Simulation summary

Y2IrAuC (space group P4/mmm, no. 123) was studied in DFT (LDA), where its density of states within about 0.2 eV of the Fermi level equals 0.316 states/eV per atom.